| Crystal | System | Functional | Remark | Adsorption energy, defined as E(adsorbate/surface) − E(surface) − E(free adsorbate) [eV] |
|---|---|---|---|---|
| PH3 on amorphous Si2N2O with 1.7 NH2/nm², 3.4 OH/nm² and 3.4 NH/nm² | coverage 0.85 per nm², intact | RPBE-D3//r²SCAN+rVV10 | not checked against measurements; one small patch, and a learned potential made the glass; the surface is metastable, as it has a lower form | -0.31 |